compound & space group & system & method & remark & result \\
\hline
bare wz-ZnO(10$\bar{1}$0) surface & - & reaction SiMe3(NMe2) → SiMe3* + NMe2* (dissociative adsorption), 1.34 nm² cell & r2SCAN+rVV10 & not checked against measurements; a structure isn't fully relaxed; charge probably enters the slab's conduction band, so it's sensitive to the k-mesh and method & reaction energy with the separated reactants as the zero of energy, to the product -1.45 eV \\
CH3CH2CH3 adsorbed on Si-terminated PtSi(011) (axes b < a < c) & - & - & r2SCAN+rVV10//rev-vdW-DF2 & the same calculation in rev-vdW-DF2 missed its lab check on binding energies & adsorption Gibbs free energy ΔG$_{ads}$(T, p) at T = 200 °C and p = 10 Pa, harmonic approximation 0.72 eV; adsorption Gibbs free energy ΔG$_{ads}$(T, p) at T = 300 °C and p = 10 Pa, harmonic approximation 0.93 eV; adsorption Gibbs free energy ΔG$_{ads}$(T, p) at T = 400 °C and p = 10 Pa, harmonic approximation 1.13 eV \\
MgF$_2$ (bulk) & P42/mnm & etch reaction MgF2(s) + 2 H2(g) → MgH2(g) + 2 HF(g) & ωB97M-V//r2SCAN+rVV10 & only r2SCAN+rVV10 has a lab check's verdict & overall reaction energy per atom removed 7.44 eV \\
Hf$_2$Si$_2$O$_5$N$_2$ glass & - & reaction Si-N + HF → Si-F + H-N of one molecule with one Si-N bond, at one 1.69 Å bond picked for a low transition state, with the attacked Si bonded to 3 O and 1 N, and the leaving N to 1 Si and 3 Hf at angles of 95°, 97° and 138° to the bond & r2SCAN+rVV10 & this method missed its lab check on reaction energies; a learned potential made the glass; other bonds change too; the search is unsure in glasses with a metal; the molecule falls apart with no barrier; the attacked bond doesn't fully break & change in Gibbs free energy on reaction at 1 bar per gaseous species and 25 °C -0.60 eV; change in Gibbs free energy on reaction at 1 bar per gaseous species and 400 °C -0.02 eV; change in Gibbs free energy on reaction at 1 bar per gaseous species and 900 °C 0.71 eV \\
cleavage of the SnF$_2$Br–F bond in gas-phase SnF$_3$Br & - & - & B2GP-PLYP-D3(BJ)//ωB97X-D3(BJ) & not checked against measurements & D_0 4.51 eV \\
Si(100)-(2×1) with the dangling bond of every dimer atom saturated by one H & - & Si atom (in F2Si; bonded to 2 F, and to 2 Si of the surface) of reacted SiF2 (inserted into a surface Si-Si bond), coverage 0.85 per nm² & r2SCAN ΔSCF on r2SCAN+rVV10 geometries & not checked against measurements; other products may be lower & ΔBE(Si 2p3/2) vs. gas-phase SiF$_2$ (reference Si bonded to 2 F) -3.92 eV; Si 2p3/2 initial-state shift vs. Si bound to 2 F in SiF$_2$(g) -0.38 eV; Si 2p3/2 final-state shift (screening part only) vs. Si bonded to 2 F in SiF$_2$(g) -3.54 eV \\
a-TiO$_2$ (4.1 OH/nm²) & - & reaction C2H5O* → C2H4 + O* + H* at a full inhibitor layer of ethanol (bound by EtOH + OH* → C2H5O* + H2O; 4.1 per nm²), 1.46 nm² cell & transition-state theory on optB88-vdW//r2SCAN+rVV10 & r2SCAN+rVV10 missed its lab check on layers' densities and losses; one patch of a glass that a learned potential made; the loss may only thin the layer & common logarithm of the net per-site reaction rate in s⁻¹ at 150 °C, competition from other reactions ignored -5.8; common logarithm of the net per-site reaction rate in s⁻¹ at 250 °C, competition from other reactions ignored -2.3; common logarithm of the net per-site reaction rate in s⁻¹ at 350 °C, competition from other reactions ignored 0.0; common logarithm of the net per-site reaction rate in s⁻¹ at 450 °C, competition from other reactions ignored 1.7 \\
surface-fluorinated rutile-type SnO$_2$(110) with initial F densities of 4.7 nm⁻² (terminal) and 4.7 nm⁻² (bridging), after HF adsorption to 3.1 nm⁻² & - & 1.29 nm² cell & r2SCAN+rVV10 & a rebuilt layer, which a real surface needn't reach; sensitive to the slab's thickness & Q$_{Bader}$ (mean, before modification) of surface O that ends up bonded to 1 added H -1.30 e; mean QTAIM (Bader) atomic charge of surface O in the modified surface, 1 added H attached -1.27 e; d$_{bb}$(O–Sn), mean over intact back bonds, before modification, surface O bonded to 1 added H 2.076 angstrom; mean interatomic distance along intact O–Sn back bonds in the modified surface, for surface O binding 1 added H 2.084 angstrom \\